First-principles data

In5PAs2Sb2 (Imm2); HSE; calculated direct band gap: 0.312 eV